When 3R-CaSi2 (R-3m) is calculated with r2SCAN meta-GGA, the density is 2.38 g/cm3, the decomposition energy (negative if stable) is -16 meV per atom, the E_coh is 4.24 eV/atom and the DOS at E_F is 0.22 per eV per atom. As measured, CaSi2 (C12, R-3m) has a density of 2.5 g/cm³. When the Fe-Ni compound Fe2Ni5 (C2/c) is calculated with r2SCAN meta-GGA, the density is 8.79 g/cm3, the decomposition energy (negative if stable) is 74 meV per atom, the E_coh is 4.71 eV/atom and the DOS at E_F is 0.88 per eV per atom.